When MnAs2 [Pnnm] is calculated with r2SCAN meta-GGA, the bulk modulus B is 72 GPa.